First-principles data

formula & space group & theory & result \\
\hline
AlBi₂In₅P₄ & P3m1 & r²SCAN & formation energy -0.22 eV/atom \\
RuSSb & P2₁/c & r²SCAN & elastic Debye temperature 444.4 K \\